First-principles data

formula & symmetry & case & method & remark & result \\
\hline
Zr$_2$CS MAX phase & - & neutral zirconium-on-carbon antisite (Zr$_{\mathrm{C}}$), 32-atom host supercell & PBE & - & mean density of states in a window of roughly ±0.4 eV centred on E$_F$ 0.332 states/eV per atom \\
(1 0 0)-oriented Ga$_2$AlAs$_3$ surface & Imm2, orthorhombic & 4.0 Å thin film & HSE06@PBE & - & computed direct band gap 2.524 eV \\
Bi$_4$Sb$_4$SeS$_3$Te$_8$ & - & two-dimensional crystal & SevenNet-0+D3(BJ) (machine-learned potential) & doubtful: the cell and its end members may not have kept one structure & enthalpy of mixing from the two-dimensional end members BiSbSeTe$_2$ and BiSbSTe$_2$ of the same structure type 0.061 meV/atom \\
Li$_8$PbO$_6$ & R-3, rhombohedral & neutral lithium self-interstitial (Li$_{\mathrm{i}}$), pure-element reservoirs, 30-atom supercell & PBEsol & - & E$_{form}$ -0.11 eV \\
(1 0 0)-oriented Cd$_4$ZnS$_3$Se$_2$ surface & Imm2, orthorhombic & 4.1 Å thin film & PET-OMAD-S (machine-learned potential) & - & E$_{surf}$ 0.32 J/m² \\
Ag3CuSn2 & Immm & (010) surface, 8.4 Å film & PET-OMat-S (machine-learned potential) & - & E$_{surf}$ 0.65 J/m² \\
PdNiSi & P31m & Zn substituting for Si (next to 6 Ni and 3 Pd), 1 in 9 & r2SCAN & - & substitution energy E$_{sub}$ 1.82 eV \\
PbAlGaO4 & Cc & - & LDA & - & m$_e$* 1.04 mₑ \\